Computed values

V8O (P4_2/mnm), temperature: 300, mass of: O, mass: 100.0 by Boltzmann equation in the hybrid HSE06, with O's mass set to 100 (remark: without scattering by electrons; metallic, and in good metals electrons carry most of the heat; the lattice part leaves out scattering by electrons, so may be too high) => κ_ph,b (300 K, HSE06 BTE, modified mass for one atomic species) 14.90 W/m-K, lattice thermal conductivity along the c axis at 300 K (BTE, HSE06) with the atomic mass of one element altered 31.17 W/m-K
Mn(SeO3)2 (P2_1/c), temperature: 300, grain: 50, mass of: O, mass: 32.0 by Boltzmann equation in the hybrid HSE06, with O's mass set to 32 (remark: without scattering by spins) => κ_ph,b (300 K, HSE06 BTE, modified mass for one atomic species) 5.11 W/m-K, lattice thermal conductivity along the c axis at 300 K (BTE, HSE06) with the atomic mass of one element altered 8.82 W/m-K, κ_l,avg (grain size 50 nm, T = 300 K, BTE/HSE06, mass of one species changed) 4.31 W/m-K
EuGd2Te4 (P2/m), temperature: 300, mass of: Eu, mass: 40.1 by Boltzmann equation in the hybrid HSE06, with Eu's mass set to 40.1 (remark: without scattering by spins) => κ_ph,b (300 K, HSE06 BTE, modified mass for one atomic species) 3.34 W/m-K, lattice thermal conductivity along the c axis at 300 K (BTE, HSE06) with the atomic mass of one element altered 1.93 W/m-K
BaTa4O6 (P4/mmm), temperature: 300, mass of: O, mass: 32.0 by Boltzmann equation in the hybrid HSE06, with O's mass set to 32 (remark: without scattering by electrons; metallic, and in good metals electrons carry most of the heat; the lattice part leaves out scattering by electrons, so may be too high) => κ_ph,b (300 K, HSE06 BTE, modified mass for one atomic species) 12.37 W/m-K, lattice thermal conductivity along the c axis at 300 K (BTE, HSE06) with the atomic mass of one element altered 5.94 W/m-K
NiRhTeO6 (P4_2nm), temperature: 300, mass of: Rh, mass: 45.0 by Boltzmann equation in the hybrid HSE06, with Rh's mass set to 45 (remark: without scattering by spins) => κ_ph,b (300 K, HSE06 BTE, modified mass for one atomic species) 26.26 W/m-K, lattice thermal conductivity along the c axis at 300 K (BTE, HSE06) with the atomic mass of one element altered 32.39 W/m-K
NiTeO4 (P2_1/c), temperature: 300, grain: 20, mass of: Te, mass: 72.6 by Boltzmann equation in the hybrid HSE06, with Te's mass set to 72.6 (remark: without scattering by spins) => κ_ph,b (300 K, HSE06 BTE, modified mass for one atomic species) 15.83 W/m-K, lattice thermal conductivity along the c axis at 300 K (BTE, HSE06) with the atomic mass of one element altered 22.65 W/m-K, κ_l,avg (grain size 20 nm, T = 300 K, BTE/HSE06, mass of one species changed) 6.77 W/m-K